{"compound": "NiPdAs", "space_group": "P4/nmm", "method": "r2SCAN", "energy of formation [eV/atom]": -0.31}
{"compound": "Ag5SbPON", "space_group": "P-1", "method": "r2SCAN+rVV10", "energy of formation [eV/atom]": -0.37}
{"compound": "Na2Mn(SO4)2", "space_group": "C2/c", "observed": "Na2Mn(SO4)2 (phase not stated): formation enthalpy = -585.5 kcal/mol (298 K)", "method": "r2SCAN+U", "energy of formation [eV/atom]": -1.96}
{"compound": "CoO", "space_group": "Cccm", "observed": "CoO (Fm-3m): formation enthalpy = -237.9 kJ/mol, or -1.233 eV/atom", "method": "HSE06", "energy of formation [eV/atom]": -1.25}
{"compound": "MgCoPdO3", "space_group": "Imm2", "method": "r2SCAN+U", "energy of formation [eV/atom]": -1.47}
{"compound": "AlNb4O10", "space_group": "P4_2/mnm", "method": "r2SCAN", "energy of formation [eV/atom]": -2.88}
{"compound": "LiAgVO4", "space_group": "Imma", "method": "r2SCAN", "energy of formation [eV/atom]": -1.80}
{"compound": "Hf4NiB", "space_group": "C2/m", "method": "r2SCAN", "energy of formation [eV/atom]": -0.41}
{"compound": "Ru2VO6", "space_group": "P21", "method": "r2SCAN+U", "energy of formation [eV/atom]": -1.67}
{"compound": "KAlBi", "space_group": "Amm2", "method": "r2SCAN", "energy of formation [eV/atom]": -0.23}
{"compound": "GaAsSe", "space_group": "Pbam", "method": "r2SCAN", "energy of formation [eV/atom]": -0.50}
{"compound": "SnS3", "space_group": "P-42_1m", "method": "r2SCAN+rVV10", "energy of formation [eV/atom]": -0.08}